Computed values

| Crystal | System | Theory | Remark | Result |
|---|---|---|---|---|
| bare Ru(0001) | reaction Hf(NMe2)4 → C8H23HfN4* + H* (by C-H scission; Hf(NMe2)4 = tetrakis(dimethylamido)hafnium) at a full inhibitor layer of (diethylamino)trimethylsilane (bound by SiMe3(NEt2) → SiC7H18N* + ½ H2; 1.9 per nm²), less one molecule per cell,, 1.57 nm² cell | r2SCAN+rVV10 | an unconfirmed saddle | Bader charge on the reacting Ru atom in the transition state 0.04 e; Bader charge on the reacting C atom in the transition state 0.22 e; Bader charge on the reacting H atom in the transition state -0.04 e |
| disordered RuO2 layer on Ru(0001), with 3.8 OH per nm² (a model of ruthenium's native oxide) | reaction C4H9S* → C4H9* + S* at a full inhibitor layer of butanethiol (bound by BuSH + OH* → C4H9S* + H2O; 3.8 per nm²), 1.57 nm² cell | r2SCAN+rVV10 | its electronic state is in doubt; one patch of a glass that a learned potential made | Bader charge on the reacting Ru atom in the transition state 1.32 e; Bader charge on the reacting C atom in the transition state -0.16 e; Bader charge on the reacting S atom in the transition state -0.32 e |